First-principles data

Formula; System; Theory; Remark; Distance from the Mg solute to the nearest N atom [Å]; Distance from the Mg solute to the nearest Ru atom [Å]; Distance from the Mg solute to the nearest Ti atom [Å]; QTAIM charge of the Mg solute [e]; Mg solute Voronoi volume [Å^3]
magnesium at the coincidence-lattice interface of ruthenium (0001) with the nitrogen-terminated (111) face of TiN; site of lowest segregation energy, one solute atom per 1.01 nm², near-coincidence match of 16:13 surface cells, in-plane rotation 13.9°, misfit accommodated by straining TiN 0.3% and 0.3%; r²SCAN; an idealized interface, with no sites tried inside the TiN; 2.14; 2.72; 2.93; 1.66; 12.9